formula; system; method; remark; formal-charge ionic polarization [μC/cm²]
(Bi, Sc) co-substituted perovskite BaTiO3 (4 Bi on Ba sites and 4 Sc on Ti sites per 8 formula units); a single unstressed quasirandom cell of Cc symmetry, pseudocubic lattice parameters a ≤ b ≤ c; LDA; "not checked against measurements; the cell is polar, so this may be a frozen ferroelectric's response; includes local shifts around the defects"; 50.9
perovskite-type BaTiO3 containing 1 K on Ba sites and 1 Ta on Ti sites per 8 formula units; monoclinic Cm, one special quasirandom structure, stress-free, pseudocubic axes a ≤ b ≤ c; PBEsol; "not checked against measurements; the cell is polar, so this may be a frozen ferroelectric's response; includes local shifts around the defects"; 20.3
perovskite BaTiO3 supercell of 8 formula units with 1 Ti replaced by In and 1 H added interstitially; zero-stress geometry in P1, lowest-energy atomic arrangement found, axes chosen so that apc ≤ bpc ≤ cpc; r2SCAN+rVV10; "not checked against measurements; the cell is polar, so this may be a frozen ferroelectric's response; includes local shifts around the defects"; 17.7
Zn/F co-substituted rutile TiO2 (1 Ti-site Zn and 2 O-site F per 16 f.u.); lowest-energy configuration found, zero stress, space group C2/m, axes of the ideal rutile cell with a ≤ b; r2SCAN+rVV10; "not checked against measurements; functionals disagree on whether it's polar; undoped rutile TiO2 comes out much too soft; includes local shifts around the defects"; 0.0
(Y + W)-doped rutile TiO2 (16-f.u. cell, Ti sites substituted with 2 Y and 1 W); energetically most favorable arrangement found, stress-free (P1), referred to the ideal rutile cell with a ≤ b; LDA; "not checked against measurements; the rutile cell can't hold a distortion that may lower it; the cell is polar, so this may be a frozen ferroelectric's response; undoped rutile TiO2 comes out much too soft; includes local shifts around the defects"; 8.0
(Ca, Zr) co-substituted perovskite SrTiO3 (4 Ca on Sr sites and 4 Zr on Ti sites per 8 formula units); SQS, no configurational averaging, zero stress, space group: P1, pseudocubic axes: a ≤ b ≤ c; PBEsol; "not checked against measurements; the perovskite cell's tilts and polarity may come from its cation order; the cell is polar, so this may be a frozen ferroelectric's response; omits the quantum motion that keeps real SrTiO3 non-polar; includes local shifts around the defects"; 7.4
perovskite (SrTiO3)_8 cell with Bi occupying 1 and Na occupying 1 of the Sr positions; lowest-energy arrangement found, fully relaxed cell, space group Pmm2, pseudocubic a ≤ b ≤ c; LDA; "not checked against measurements; functionals give different space groups; the cell is polar, so this may be a frozen ferroelectric's response; omits the quantum motion that keeps real SrTiO3 non-polar; includes local shifts around the defects"; 18.3
(Sc + W)-doped rutile TiO2 (16-f.u. cell, Ti sites substituted with 2 Sc and 1 W); lowest-energy config. found, stress = 0, SG Cm, ideal rutile axes, a ≤ b; r2SCAN+rVV10; "not checked against measurements; the rutile cell can't hold a distortion that may lower it; functionals disagree on how polar it is; the cell is polar, so this may be a frozen ferroelectric's response; undoped rutile TiO2 comes out much too soft; includes local shifts around the defects"; 6.6